formula; space group; system; functional; remark; surface energy per unit area [J/m2]
HfAuIn; #63; (0 0 1) surface plane, 5.1 Å thick layer; DFT (r2SCAN); -; 1.4
NbW₂; #65; (1 0 0) surface plane, 4.8 Å thick layer; hybrid DFT (HSE06); doubtful: it includes the strain energy of another functional's geometry; 3.9
Rh; #166; (0001) surface plane, 19.6 Å thick layer; MEAM (force field); -; 2.5
TaNi₄Ga; #12; (0 1 0) surface plane, 11.7 Å thick layer; DFT (PBEsol); -; 2.7